| Compound | Symmetry | Theory | Result |
|---|---|---|---|
| Fe4Ir2InSi | P-4m2 | r2SCAN meta-GGA | unscreened plasma energy of the conduction electrons 4.34 eV; lowest plasmon frequency 19.83 eV; plasmonic figure of merit −ε′/ε″ at 633 nm 0.10; total solar absorptance of an opaque surface 41 %; visible transmittance T_vis at a film thickness of 10 nm 24 %; bandwidth of hyperbolic dispersion 0.00 eV |
| InGeMoO6 | P4_2nm | r2SCAN+U | shear elastic modulus 107 GPa; elastic modulus 278 GPa; lateral contraction ratio ν 0.30; density 6.35 g cm⁻³; bulk modulus 230 GPa; universal anisotropy index (5G_V/GR + KV/KR − 6) 0.96 |
| SrTlSbI6 | P312 | HSE06 hybrid DFT | calculated direct gap Eg^dir 2.78 eV; calculated energy gap including spin-orbit interaction 1.94 eV; calculated minimum direct band gap with spin-orbit coupling 2.29 eV |
| Sr2Pt3CuAl4 | P-4m2 | r2SCAN meta-GGA | Re εr at 633 nm wavelength -12; imaginary part of the relative permittivity at 633 nm 14 |
| VPbNa2Cl6 | R3 | r2SCAN+U+rVV10 | effective hole mass parallel to the ab plane 8.6 mₑ; m*h,∥c 5.8 mₑ |
| perovskite CuSeO3 | Pnma | r2SCAN meta-GGA | mean local plus induced spin moment per Cu atom 1 μB |
| SnZrMg6 | Amm2 | r2SCAN meta-GGA | average volume per atom 22.2 Å3/atom |
| CsRbMoS4 | P21/m | r2SCAN+rVV10 shifted to the HSE06 gap | refractive index at 589 nm at 3° to the c axis 2.46; n(589 nm) nearly ⊥ bc 2.54; refractive index nb at 589 nm 2.56 |
| Ga3Ir2RhMg3 | P-62m | r2SCAN meta-GGA | worst-axis resistivity scaling figure of merit ρ0 × λ 20.7 ×10⁻¹⁶ Ω m² |
| cubic Cu3B7O13Cl boracite | - | HSE06 hybrid DFT | calculated energy gap 3.55 eV |
| MnSrKCl6 | C2/c | r2SCAN+U+rVV10 | Js 0.18 T |
| Zr2TaAl | P4/mmm | r2SCAN meta-GGA | volume-specific absorption cross-section σ_abs/V of a small sphere in H₂O (400–700 nm) 12 μm²/μm³; volume-specific absorption cross-section σ_abs/V of a small sphere in H₂O (700–1350 nm) 5.7 μm²/μm³ |